Calculations on orthorhombic MoPt3 (110) (#47) (6.8 Å film) with r2SCAN+SOC (remark: doubtful: it includes the strain energy of another functional's geometry) yield a γ_surf of 1.95 J/m^2.

With DFT (PBEsol), we obtain for cubic Hf4Ta4Mn7Ru (#215) a formation enthalpy of -0.26 eV atom⁻¹.

Calculations on monoclinic PtTeSe4 (#12) with rVV10 yield a bulk elastic modulus of 42 GPa.

With MACE-MPA-0 (machine-learned potential), we obtain for a neutral Zr vacancy (site 2 of 2) in MgZr6Sn (P-6m2) (24-atom cell, from the pure elements) a defect formation energy of 1.84 eV.

With DFT-LDA, we obtain for the (0001) surface of In2Te3 (R-3c) (6.7 Å film) a CBM depth below vacuum of 5.31 eV.

Calculations on rhombohedral Ca2AuO2Br (#166) with r2SCAN meta-GGA yield an a of 3.797 Å and a lattice parameter c of 28.59 Å.

Calculations on a Cd atom occupying an Al lattice site in monoclinic ordered In0.6Al0.4P (#12) (1 in 6) with vdW-DF2 (remark: doubtful: it includes the strain energy of another functional's geometry) yield a substitution energy of 1.14 eV.

Calculations on a neutral vacant W site in cubic WZn6 (#225) (28-atom cell, Zn-rich) with DFT (PBEsol) yield a defect formation energy of 2.36 eV.

With HSE06 hybrid DFT, we obtain for Ti3InN (C2/m) a calculated band gap E_g of 0.00 eV.

With PET-OMat-S (machine-learned potential), we obtain for a neutral H interstitial in Ti2Nb8Ge3Si3 (P1) (32-atom cell, from the pure elements) a defect formation energy of -0.24 eV.

With r2SCAN meta-GGA, we obtain for a neutral Ge antisite on the Ni site in rhombohedral SrNiGe2 (#166) (32-atom cell) a N(E) within ~0.4 eV of E_F of 0.302 states/eV per atom.

With r2SCAN meta-GGA, we obtain for tetragonal Nb2Pt (#129) a bulk elastic modulus of 207 GPa.